DFT results

Crystal, Symmetry, Case, Theory, Remark, Result
Si–O bond cleavage in the silicon oxynitride cluster model SiF3-OSi(NH2)3 by H3PO4 in aqueous solution, -, "3 additional explicit H₂O, etchant at 1 mol L⁻¹, associative reaction path", PBE0-D3(BJ)/SMD//B3LYP-D4, "this method missed its lab check; no saddle was found, so a constrained structure stands in for it", "Gibbs energy of the first transition state relative to the separated reactants (Si-O forms, 25 °C) -4.3 kJ/mol"
(001)-oriented polar orthorhombic Hf0.5Zr0.5O2 (space group Pca2_1) between short-circuited tantalum-terminated TaN(111) electrodes, -, "10 cation planes thick, ordered alloy, rock-salt TaN strained to fit the film, abrupt single-domain model, polarization counted from cubic fluorite, at the interface that the polarization points away from", r2SCAN+rVV10, not checked against measurements; an electrode reconstructed, distance from the film's outermost cations to the electrode's first plane 2.83 Å; buckling of the electrode's first plane 0.09 Å; Bader charge of the nearer half of the electrode 5.07 e/nm²; mean Bader charge of the film's outermost O -1.36 e; greatest height of the film's O beyond its outermost cations 1.57 Å
clean GaSb(110), -, "reaction NH3(g) → NH2* + H* (dissociative adsorption; NH2 goes to the Ga atom and H to the Sb atom) at two bonded surface atoms (bare Ga and bare Sb), 1.58 nm² cell", transition-state theory on r2SCAN+rVV10, this method missed its lab check on barriers, "log10 of the rate of crossing the barrier in s⁻¹ (from the gas at 1 Torr, per free site, 400 °C) -3.1; log10 of the rate of crossing the barrier in s⁻¹ (from the gas at 1 Torr, per free site, 550 °C) -2.0; log10 of the rate of crossing the barrier in s⁻¹ (from the gas at 1 Torr, per free site, 700 °C) -1.1; log10 of the rate constant of crossing the barrier in s⁻¹ (from the adsorbed state, 400 °C) -1.0; log10 of the rate constant of crossing the barrier in s⁻¹ (from the adsorbed state, 550 °C) 1.7; log10 of the rate constant of crossing the barrier in s⁻¹ (from the adsorbed state, 700 °C) 3.6"
TaN (tantalum nitride), "P-62m, hexagonal", "interstitial carbon diffusion, resting state: C_N + kicked-out N", r2SCAN+rVV10 on rescaled r2SCAN geometries, "not checked against measurements; the lowest interstitial has a host atom off its site, which may take a high barrier to reach; in the undisturbed crystal it would dissolve less, bind to vacancies much more strongly and perhaps move faster; a lower path may have been missed; reaching this path from the most stable site may cost more", migration barrier for diffusion in three dimensions (without zero-point energy) 5.07 eV; migration barrier for diffusion in three dimensions (with zero-point energy from r2SCAN) 5.05 eV
cubic In2O3, -, "Ga_In–Ga_In pair, charge +1, spin 1/2, on the In site with 6 O at a mean 2.18 Å and the In site with 6 O at a mean 2.19 Å, about C1 symmetry, nucleus: In with 6 O at 2.13 to 2.27 Å, 4.78 Å from the atom with the most spin", HSE, the isotropic part lacks core polarization, isotropic ¹¹⁵In hyperfine coupling a -35.6 MHz; axial ¹¹⁵In hyperfine coupling b (A∥ = a + 2b) 1.50 MHz
amorphous 3:2:1 indium-gallium-zinc oxide, -, "O atom (bonded to 2 In, 1 Ga and 1 Zn; 3.69 Å from the defect) at interstitial H (charge +1; as a hydroxyl; nearest metals Zn at 2.3 Å, Ga at 2.4 Å, In at 2.6 Å, Ga at 3.0 Å and In at 3.0 Å)", LAK on r2SCAN geometries, such values missed their lab check; a learned potential made the glass, quadrupole coupling C_Q of ¹⁷O -2.49 MHz
α-quartz SiO2, -, "Al_Si–As_Si pair, most favourable atomic arrangement for each defect charge", HSE, the pair may not be bound; not checked against measurements, transition level above the valence band top at a hydrostatic volume change of -1.5% (0/-2) 5.453 eV; transition level above the valence band top at a hydrostatic volume change of +1.5% (0/-2) 5.385 eV; transition level above the valence band top at -2% biaxial strain in the (001) plane (0/-2) 5.475 eV; transition level above the valence band top at +2% biaxial strain in the (001) plane (0/-2) 5.353 eV; transition level above the valence band top at -1% strain under uniaxial stress along [100] in the most favourable orientation (0/-2) 5.435 eV; transition level above the valence band top at +1% strain under uniaxial stress along [100] in the most favourable orientation (0/-2) 5.399 eV
RuAl(110) with 1.0 Br per nm² on its terrace, -, "etch step *RuBr + *Br → RuBr2(g) (the Ru is an adatom, and takes Br from the terrace), surface unit cell of 1.00 nm²", r2SCAN+rVV10, not checked against measurements; r2SCAN+rVV10's magnetism here may be an artefact; the open-shell product is less sure, reaction energy (to the separated products) 5.04 eV
amorphous Ga-Zn oxide (Ga:Zn = 2:1), -, "Ga atom (bonded to 4 O; 3.47 Å from the defect) at interstitial H (charge +1; as a hydroxyl; nearest metals Ga at 2.4 Å, Zn at 2.5 Å, Ga at 2.6 Å, Ga at 3.0 Å and Ga at 3.1 Å)", r²SCAN, such values missed their lab check; a learned potential made the glass, quadrupole coupling C_Q of ⁷¹Ga -15.6 MHz; field-gradient asymmetry η 0.27
CH4 adsorbed on Si-terminated MnP-type RhSi(011) (axes b < a < c) precovered with 8.8 CH3 per nm², -, 1.58 nm² surface supercell, r2SCAN+rVV10//rev-vdW-DF2, the same calculation in rev-vdW-DF2 missed its lab check on clean surfaces; the layer rearranges into a lower form than its reference; the search may have missed a lower arrangement of the layer, adsorption energy (negative if bound) -0.14 eV; change in adsorption energy from the clean surface (positive if weaker) 0.04 eV
Ge(111) surface with each topmost Ge atom bonded to one H atom, -, "etch step (*Ge)GeCl3 → *GeCl + GeCl2(g) (GeCl2 leaving), 1.25 nm² supercell", r2SCAN+rVV10, -, "change in the cell's outward dipole (after the step, with any gaseous product gone, from the surface before the step) 0.24 e Å"
the reactant complex of the gas-phase abstraction Al(CH3CH(CH3)O)(CH3)2 + H → Al(CH3C(CH3)O)(CH3)2 + H2, -, doublet, PW6B95-D3(BJ)//ωB97X-D3(BJ), not checked against measurements, enthalpy at 298 K relative to the separated reactants -36.2 kJ/mol